4H-silicon carbide (P6_3mc), silicon-site beryllium, 4H polytype, charge -1, spin 1/2, on the hexagonal site of Si, about Cs symmetry, nucleus: C with 1 Be at 1.83 Å and 3 Si at 1.85 to 1.86 Å, 3.21 Å from the atom with the most spin, mean of 2 alike by HSE => A(¹³C) principal value (smallest in magnitude) 5.19 MHz, intermediate-magnitude principal value of the ¹³C hyperfine tensor 5.36 MHz, principal ¹³C hyperfine coupling constant of largest magnitude 19.8 MHz, core spin-polarisation contribution to the ¹³C Fermi contact term -5.04 MHz
diamond (carbon), complex formed by aluminum on a lattice site and magnesium on a lattice site, charge +1, spin 1, about C3v symmetry, nucleus: C with 4 C at 1.51 to 1.55 Å, 1.51 Å from the atom with the most spin, mean of 6 alike by HSE => A(¹³C) principal value (smallest in magnitude) -2.24 MHz, intermediate-magnitude principal value of the ¹³C hyperfine tensor -6.28 MHz, principal ¹³C hyperfine coupling constant of largest magnitude -7.08 MHz, core spin-polarisation contribution to the ¹³C Fermi contact term -0.42 MHz
β-gallia, complex formed by oxygen-site carbon and oxygen-site sulfur, charge +1, spin 1/2, on the O site with 3 Ga at a mean 1.91 Å and the O site with 3 Ga at a mean 1.91 Å, about C1 symmetry, nucleus: C with 1 S at 1.75 Å and 2 Ga at 1.94 to 2.02 Å, part of the defect and with the most spin by HSE (remark: this charge is never the stable one) => A(¹³C) principal value (smallest in magnitude) 19.8 MHz, intermediate-magnitude principal value of the ¹³C hyperfine tensor 20.8 MHz, principal ¹³C hyperfine coupling constant of largest magnitude 201 MHz, core spin-polarisation contribution to the ¹³C Fermi contact term -70.1 MHz